DFT results

formula & space group & functional & calculated band-gap energy [eV] & observed \\
\hline
Ca$_{2}$N$_{3}$V & Cmcm & HSE06 & 1.05 & - \\
AuGe$_{4}$K$_{3}$ & Pmmn & r²SCAN & 0.97 & - \\
F$_{6}$InK$_{3}$ & P2$_{1}$/c & HSE06 & 7.71 & - \\
Ba$_{2}$CaMoO$_{6}$ & Fm$\bar{3}$m & HSE06 & 3.48 & - \\
lithium fluoroborate & Cc & r²SCAN & 9.13 & - \\
Na2BiRuO6 & R-3 & r²SCAN & 0.80 & - \\
Ag$_{2}$Lu$_{2}$OSe$_{3}$ & P2$_{1}$ & r2SCAN+D4 & 1.22 & - \\
aluminium vanadate & P3$_{1}$21 & r²SCAN & 3.98 & - \\
Ga2SbAs & Pmc21 & HSE06 & 0.70 & GaAs0.5Sb0.5 (alloy, F-43m): band gap 0.81 eV \\
Li$_{2}$MnS$_{3}$ & C2/m & PBE & 0.72 & - \\
Ag2CuF6 & P21/c & r²SCAN & 0.31 & - \\
BaC$_{2}$O$_{6}$Zn & R$\bar{3}$c & r²SCAN & 4.56 & - \\